DFT-HSE06 run on Zn4Se3S [P-43m] finished: calculated lowest direct bandgap = 2.59 eV, calculated Eg (with SOC) = 2.47 eV
r2SCAN, quasi-harmonic to first order run on MgZnO2 [Pmc21] finished: average linear CTE at room temperature (r2SCAN) = 4.7 10⁻⁶/K, r²SCAN mean coefficient of linear thermal expansion (CLTE) between 300 and 1000 K = 6.5 10⁻⁶/K, mode-averaged Grüneisen parameter at room temperature calculated with the r²SCAN functional = 0.69, αV BT (300 K, r²SCAN) = 1.85 MPa/K
DFT-r2SCAN run on ThRh2In2 [Cmc21] finished: spectral bandwidth of optical hyperbolicity = 0.00 eV, chroma = 4, lightness L* = 80, CIELAB red–green component = 0.00, b* = 4, lowest of the three principal plasma energies = 2.53 eV
DFT-r2SCAN run on Ta4MoC4 [I4/m] finished: shear modulus = 196 GPa, modulus of elasticity = 480 GPa